Simulation summary

Compound & System & Method & Lowest Wiberg bond order from Sb to F & Highest Wiberg bond order from Sb to F & Lowest Wiberg bond order from Sb to water & Highest Wiberg bond order from Sb to water \\
\hline
aqueous [SbF3(H2O)2] & roughly square pyramidal, singlet & ωB97M-V/SMD//B3LYP-D4 with no outer waters & 0.52 & 0.55 & 0.16 & 0.17 \\